Simulation summary

We ran RPBE on MgAlCH (P4/mmm) (+1.5% uniaxial strain along [110], other dimensions held) and found that its frequency of the lowest Γ-point optical mode (negative values denote imaginary frequencies) is 184.3 cm⁻¹. When trigonal GeSi₅ (#156) is calculated with HSE06@PBE, the theoretical electronic band gap is 1.09 eV. When hexagonal Ga₂TaNbN₄ (#187) (P6̄m2-ordered, unlike-pair fraction 40%) is calculated with GGA-PBE, the cell parameter a is 2.985 angstrom, the cell parameter along the c axis is 10.61 angstrom, the mass density is 9.519 g cm⁻³ and the mean NN distance is 2.147 angstrom. When orthorhombic MgCdZnO₃ (#36) is calculated with rSCAN (remark: doubtful: it includes the strain energy of another functional's geometry), the formation energy is -1.93 eV atom⁻¹. We ran SevenNet-l3i5 (machine-learned potential) on monoclinic Ni₄GeSi₃ (#4) and found that its G_VRH is 27.54 GPa and its Young's modulus (Voigt–Reuss–Hill average) is 78.36 GPa. We ran PET-OMat-S (machine-learned potential) on orthorhombic GeSc₂SeTe₃ (#44) and found that its formation energy is -0.89 eV atom⁻¹. When SnWO5 (Pmn21) (-3% uniaxial strain along [100]) is calculated with GGA-PBE, the harmonic mean of the directional hole effective masses is 2.388 m_0, the energy relative to the unstrained structure is 9.719 meV per atom and the longitudinal stress in uniaxial tension (+) or compression (−) is -6.935 GPa. In the lab, unstrained AlN (2H, P63mc) shows a density of 3.26 g/cm³. In the lab, unstrained AlN (rocksalt, Fm-3m) shows a = 4.04 Å. When rock-salt AlN ((111) in-plane biaxial strain of +0.8%) is calculated with r2SCAN meta-GGA, the cell parameter a is 4.054 angstrom, the mass density is 4.087 g cm⁻³, the mean NN distance is 2.027 angstrom, the distance from aluminum to the closest atom in its first coordination shell is 2.027 angstrom, the first-shell Al bond distance (max.) is 2.027 angstrom and the strain perpendicular to the (111) plane is -0.109 %. When tetragonal CuAsTe₂ (#115) is calculated with PET-OMat-S (machine-learned potential), the formation energy is 0.07 eV atom⁻¹. We ran GGA-PBEsol on rhombohedral Hg₂SeTe (#160) ((101̄0) in-plane biaxial strain of +3%) and found that its atomic volume is 32.5 A^3/atom. When monoclinic TiNb₂TaC₄ (#10) (+3.6% strain along [010], no Poisson relaxation) is calculated with PET-MAD-S 1.6 (machine-learned potential), the frequency of the lowest Γ-point optical mode (negative values denote imaginary frequencies) is 90.42 cm⁻¹. Experimentally, SnO2 (P42/mnm) has a band gap of 3.7 eV (n-type). We ran HSEsol on rutile SnO₂ ((110) in-plane biaxial strain of +1.2%) and found that its theoretical electronic band gap is 2.41 eV. We ran r2SCAN+rVV10 on tetragonal FeRu (#123) (remark: doubtful) and found that its atomic volume is 11.8 A^3/atom. We ran GGA-PBE on tetragonal Ga₄Al₂P₃Sb₃ (#115) (-2.4% axial strain in the [110] direction) (remark: doubtful: the gap is so narrow that the bands may be inverted) and found that its harmonic mean of the directional hole effective masses is 0.085 m_0. When monoclinic TiSi₂O₆ (#5) ((001) in-plane biaxial strain of -1.5%) is calculated with GGA-PBE, the theoretical electronic band gap is 4.17 eV. When orthorhombic Sr₂ZrSnO₆ (#38) is calculated with GGA-PBEsol, the CBM effective mass is 0.32 m_0.